formula & space group & case & theory & remark & energy relative to the Imm2 structure [meV/atom] \\
\hline
hexagonal ordered Sn$_{0.5}$Ge$_{0.5}$ & P6$_3$mc & - & DFT (PBE) & - & -16.32 \\
wurtzite SnC & - & - & rev-vdW-DF2 & - & -255.0 \\
6H-SiC & P63mc & started as P63mc (form 1) & DFT (PBEsol) & - & -658.9 \\
SiGe & P63/mmc & - & DFT (PBEsol) & doubtful: it includes the strain energy of another functional's geometry & 268.0 \\
hexagonal SnSi$_2$ & P6/mmm & - & PET-OMAD-S (machine-learned potential) & - & 207.6 \\
B1 GeC & - & - & PET-OMAD-S (machine-learned potential) & doubtful: it includes the strain energy of another functional's geometry & 280.3 \\